Computed values

Si in Fd-3m, interstitial Pt at the Lomer edge dislocation, Burgers vector 1/2⟨110⟩, line along ⟨110⟩, glide plane (001), core structure: 5/7 ring, one defect per 15.4 Å of line | HSE06 on r2SCAN geometries (remark: not checked against measurements; the crystal between the cell's cores is strongly sheared) | lowest-formation-energy charge state in the dislocation core, EF at midgap 0.00 e | most stable charge state in the bulk with the Fermi level at mid-gap 0.00 e
dissociation of adsorbed CH3OH to adsorbed CH3O and H on Rh(111) with 1.9 preadsorbed acetylacetonate ligands per nm², 1.57 nm² cell, acac: acetylacetonate | harmonic transition-state theory on r2SCAN+rVV10//rev-vdW-DF2 (remark: the same calculation in rev-vdW-DF2 missed its lab check on clean surfaces' barriers; the barrier may be too high, as the path starts above the reactants' lowest state; the slab's lower magnetic state isn't used) | log10(kf/s⁻¹) at 200 °C 3.5 | log10(kf/s⁻¹) at 300 °C 5.3 | log10(kf/s⁻¹) at 400 °C 6.5 | log10 kb (s⁻¹ per site, unit coverages) at 300 °C 5.0
Ge dangling bond (backed by two Ge and one Si) with added SH near the interface of SiO2 on relaxed Si0.25Ge0.75(001), 0.5 Å into the Si0.25Ge0.75 from interface 2 | HISS (remark: one site in one model; one charge is only metastable; a lower structure may be missing; the passivant also bonds to other atoms; its rebonding leaves an atom further out short of a bond; its depth differs with its charge; the same calculation in HSE06 missed its lab check) | +2/+1 CTL relative to the Si0.25Ge0.75 VBM -0.08 eV | +1/0 CTL relative to the Si0.25Ge0.75 VBM -1.01 eV
Ir(111), with a quarter layer of O in fcc hollows (2×2), band of the scissor of CH2 bonded to C and Ir (one mode per cell) at the reacting site after the step Ru(EtCp)2 → C14H17Ru* + H* (Ru(EtCp)2 dissociates at a C-H bond of an ethyl's CH3), 1.0 nm² cell | GGA-PBEsol (remark: not checked against measurements; the product may have lower forms) | IR band intensity per simulation cell (electric field along the surface normal) 0.1 km/mol